DFT results

With HSE, we obtain for the rubidium bromide RbBr2 (C2/m) a lowest optical-branch frequency at the BZ center (negative for an imaginary mode) of 19.66 cm⁻¹.

Calculations on Fr2AuScBr2Cl4 (I4/mmm) with HSE yield a calculated energy gap of 3.48 eV.

With GGA-PBEsol, we obtain for KAuSeS (Pmc2_1) a reciprocal of the direction-averaged inverse hole effective mass of 1.712 m_0, a G_VRH of 11.82 GPa, a modulus of elasticity (Hill average) of 30.67 GPa, a maximum zone-centre phonon frequency ω_max of the modelled cell of 313.1 cm⁻¹, an energy of mixing ΔE_mix (reference states: KAuSe2 and KAuS2, both in space group P4/mbm) of 2.978 meV/atom and a ν_VRH of 0.297.

With optB88-vdW, we obtain for Y4AsBiSb2 (Cmmm) (-3.6% biaxial strain in the (001) plane, other dimensions held) a near-Fermi-level density of states (DOS, window half-width ≈ 0.2 eV) of 0.151 states/eV per atom, an energy relative to the unstrained structure of 39.43 meV/atom and an average in-plane normal stress (+ tensile, − compressive) of -6.534 GPa.

Calculations on the yttrium palladium oxide Y2Pd2O5 (P4_2/m) with SevenNet-0 (machine-learned potential) yield a bulk modulus B of 128 GPa.

Calculations on the zinc gallium sulfide Zn5Ga2S8 (I-4m2) with GGA-PBEsol yield a reciprocal of the direction-averaged inverse hole effective mass of 0.468 m_0, a G_VRH of 32.79 GPa, a modulus of elasticity (Hill average) of 84.01 GPa, an elastic stiffness c11 of 111.1 GPa and an elastic stiffness c12 of 26.92 GPa.

With r²SCAN, we obtain for Cd6S2SeTe3 (P3m1) an enthalpy of formation of -0.64 eV atom⁻¹.

Calculations on intermetallic SrHgSn (P6_3mc) (-1% uniaxial strain parallel to [0001]) with HSE yield a near-Fermi-level density of states (DOS, window half-width ≈ 0.2 eV) of 0.080 states/eV per atom, an energy relative to the unstrained structure of 0.236 meV/atom and an axial stress under uniaxial loading (tensile positive) of -0.294 GPa.

With GW (G₀W₀@r2SCAN), we obtain for Ag2CaCl4 (C2/m) a calculated energy gap of 4.54 eV.

With r²SCAN, we obtain for wurtzite SiGe (P63mc) a lowest optical-branch frequency at the BZ center (negative for an imaginary mode) of 77.41 cm⁻¹.

Calculations on intermetallic MgZnAl (I4mm) with GGA-PBEsol yield a V/N of 17.1 Å^3/atom.

With HSE, we obtain for the cesium gold selenide CsAuSe3 (C2/c) (+1.2% shear deformation between [001] and [010]) a calculated energy gap of 1.51 eV.

With GGA-PBEsol, we obtain for Ga4PNSb2 (Pmm2) a near-Fermi-level density of states (DOS, window half-width ≈ 0.2 eV) of 0.195 states/eV per atom.

Calculations on the strontium copper hydride SrCuH4 (I4/mcm) with r²SCAN yield a density of 3.557 g/cm³, an average nearest-neighbour interatomic distance of 1.748 angstrom, a length of lattice vector a of 5.540 angstrom, a lattice parameter c of 9.441 angstrom and a mean radius of the first coordination shell around the hydrogen site of 1.607 angstrom.

Calculations on CaZrSn2O7 (C2) with GGA-PBEsol yield a ΘD (elastic) of 335.5 K.

With r²SCAN, we obtain for Rb3CrO3F3 (R3) a V/N of 17.8 Å^3/atom.

With PET-MAD-S 1.6 (machine-learned potential), we obtain for the cesium cadmium antimonide CsCdSb (P4/nmm) an elastic stiffness c44 of 8.05 GPa, a ν_VRH of 0.260, a longitudinal acoustic velocity (polycrystalline average) of 2.484 km/s, a polycrystalline transverse sound velocity of 1.415 km/s and a ΘD (elastic) of 140.8 K.

With DD-r2SCANH, we obtain for MgCdGe2As4 (I-4) (1 GPa) a calculated energy gap of 1.20 eV.

As measured, Cs (Im-3m) has a resistivity of 20 μΩ cm (DC). With GGA-PBEsol, we obtain for cesium (R-3m) a resistivity ρ at 300 K of 24.1 μΩ cm.

Calculations on ScNiC2 (Amm2) with PET-OMAD-S (machine-learned potential) yield a G_VRH of 89.02 GPa, a modulus of elasticity (Hill average) of 227.7 GPa, a ν_VRH of 0.279, a longitudinal acoustic velocity (polycrystalline average) of 7.543 km/s, a polycrystalline transverse sound velocity of 4.179 km/s and a ΘD (elastic) of 635.0 K.

Calculations on intermetallic Y2Al (I4/mcm) with HSE yield a calculated energy gap of 0.00 eV.

With PET-MAD-S 1.6 (machine-learned potential), we obtain for the barium palladium phosphide BaPdP2 (Cmcm) an enthalpy of formation of -0.89 eV atom⁻¹.

Calculations on Al3InPAsSb2 (Cm) with MACE-MPA-0 (machine-learned potential) yield a bulk modulus B of 57 GPa.

With r2SCAN-L, we obtain for intermetallic AuIn (I4_1/amd) a near-Fermi-level density of states (DOS, window half-width ≈ 0.2 eV) of 0.397 states/eV per atom.